LaZrSbO$_6$ (space group P312) by PBEsol -> electron effective mass m* 0.57 m_0
Ba$_2$PN$_3$ (space group P$\bar{1}$) by EV93 -> electron effective mass m* 0.69 m_0
ZnIn$_2$Se$_2$S$_2$ (space group Cmm2) by v2-sregTM -> electron effective mass m* 0.18 m_0
AlPSe$_3$ (space group R3) by LDA -> electron effective mass m* 0.28 m_0
Ag$_2$HgSI$_2$ (space group Cmc2$_1$) by HSE06 -> electron effective mass m* 0.27 m_0
NaICl2 (space group P63/mmc) by PBEsol -> electron effective mass m* 0.56 m_0
TlInF$_3$ (space group C2/m) by HSE06 -> electron effective mass m* 0.48 m_0
NaLi$_3$H$_{12}$Si$_8$O$_{24}$ (space group P1) by PBEsol (remark: doubtful: the cell isn't fully relaxed) -> electron effective mass m* 0.51 m_0